First-principles data

compound & symmetry & method & linear specific heat coefficient at the r2SCAN level [mJ/(mol K²)] \\
\hline
Th₂NiC₂ & I4/mmm, no. 139 & r2SCAN with the coupling to phonons & 3.62 \\
Hf₂TiNbGa₂ & P-4m2, no. 115 & r2SCAN with the coupling to phonons & 16.15 \\
NbPS & Immm, no. 71 & r2SCAN with the coupling to phonons & 4.82 \\
TcRu₃ & P-6m2, no. 187 & r2SCAN with the coupling to phonons & 11.96 \\
NiPtSi₂ & P2₁/m, no. 11 & r2SCAN with the coupling to phonons & 5.39 \\